Calculated properties

## monoclinic LuPS4 (#14), (110) facet, S-terminated, with 2 S beneath
r2SCAN+rVV10 results
surface formation energy: 0.27 J m⁻²

## trigonal Zn2TeSe (#156), Te-on-Zn antisite defect (TeZn), 1b position, (x, y, z) = (1/3, 2/3, 0.47), growth chemical potentials giving the defect its lowest E_form
r2SCAN+rVV10 with HSE06 band edges results
defect formation energy at mid-gap: 2.37 eV

## orthorhombic HfO2 (#29), Mg–H defect pair (Mg_Hf–H_i)
r2SCAN meta-GGA results
E(−1/−3) - E_VBM: 3.68 eV

## fischesserite (Ag3AuSe2), Ag vacancy (VAg), under the most favorable growth conditions for the defect
r2SCAN with HSE06 band edges results
defect formation energy ΔHD,q (q = 0, EF = EV): 0.60 eV
defect formation energy ΔHD,q (q = -1, EF = EV): 0.64 eV

## triclinic YPSe3S (#2), Y self-interstitial (Y_i), under the most favorable growth conditions for the defect
r2SCAN+rVV10 with HSE06 band edges results
remark: further charges may be stable
defect formation energy at mid-gap: 2.44 eV

## cristobalite-like GeSe2 (#122), F on the Se site (FSe)
HSE06 hybrid DFT results
PL FWHM (300 K, electron capture, initial charge 0): 0.46 eV

## Co3ZnC (Pm-3m), neutral Co vacancy, Co-rich
r2SCAN meta-GGA results
formation energy without structural relaxation: 1.23 eV
change in total magnetization: 2.1 μ_B

## monoclinic ZrGe2O6 (#15), F on the O site (FO), Wyckoff site 8f, x = 0.13, y = 0.49, z = 0.95, optimal growth conditions for forming this defect
r2SCAN with HSE06 band edges results
remark: further charges may be stable
defect formation energy ΔHD,q (q = +1, EF = EV): -2.74 eV
defect formation energy ΔHD,q (q = 0, EF = EV): 2.25 eV
defect formation energy ΔHD,q (q = -1, EF = EV): 5.24 eV

## monoclinic KInP2O7 (#14), (110) facet, O-terminated, with a half layer of K2O2 and K beneath
r2SCAN meta-GGA results
occupied surface-state level above the bulk VBM: 0.80 eV
energy of the lowest unoccupied surface state below the CBM: 0.32 eV
mean tensile surface stress (τ11 + τ22)/2: 0.7 N/m

## hexagonal SnTaS2 (#194)
r2SCAN meta-GGA results
formation energy from the elements: -0.94 eV atom⁻¹

## double perovskite Ba2InTaO6, In-on-Ta antisite defect (InTa)
r2SCAN with HSE06 band edges results
remark: further charges may be stable
E(0/−2) - E_VBM: 0.72 eV
E_CBM - E(0/−2): 5.16 eV

## vacancy-ordered double perovskite Cs2TeBr6 (#225), (111) facet, CsBr3-terminated, with Te beneath, from the bulk band edges
HSE06 hybrid DFT results
IP: 6.29 eV

## trigonal Cd2SeS (#156), Cd vacancy (VCd), 1b position, (x, y, z) = (1/3, 2/3, 0.48), growth chemical potentials giving the defect its lowest E_form
r2SCAN+rVV10 with HSE06 band edges results
remark: further charges may be stable
defect formation energy at mid-gap: 1.74 eV

## sulvanite Cu3VS4, Cl on the S site (Cl_S)
r2SCAN with HSE06 band edges results
PL FWHM (300 K, electron capture, initial charge +1): 0.19 eV

## rock-salt MgO, interstitial P diffusion, q=-1
CCSD(T) embedded in RPA+ results
remark: this method missed its lab check
three-dimensional diffusion barrier: 1.27 eV

## monoclinic Ni4Ge3Si (#11), (100) facet, terminated by 2 Ge, with Ni beneath
r2SCAN meta-GGA results
vacuum work function: 4.74 eV